Compound; Case; Functional; Remark; Result
rutile germanium oxide; Ga substituting for Ge, charge 0, spin 1/2, about Cs symmetry, nucleus: O with 3 Ge at 1.89 to 1.90 Å, 2.64 Å from the atom with the most spin, mean of 2 alike; hybrid DFT (HSE06); -; "isotropic ¹⁷O HFCC -4.03 MHz; ¹⁷O anisotropic HFCC A_aniso (A∥ = A_iso + 2A_aniso) -5.88 MHz; ¹⁷O quadrupolar coupling constant CQ 7.63 MHz; electric field gradient asymmetry parameter 0.18; site spin magnetisation (Voronoi-cell integration) 0.030 electrons; net s-electron spin within the atom's projector augmented-wave sphere 0.001 electrons"
surface-hydroxylated α-Al2O3(0001) with bridge-bonded OH at an areal density of 15.3 nm⁻²; "band of the O-H stretch of hydrogen-bonded OH bonded to two Al (the 4th highest in wavenumber of 4 such; one mode per cell) at the reacting site after the step O-H* + (O)2HfCl2* → (O)3HfCl* + HCl (earlier: HfCl4 binds at O-H and loses Cl as HCl, then the grafted group loses Cl as HCl to another O-H), cell area 1.4 nm²"; r2SCAN+rVV10; "not checked against measurements; the product may have lower forms"; infrared intensity per cell for polarization perpendicular to the surface 0.1 km/mol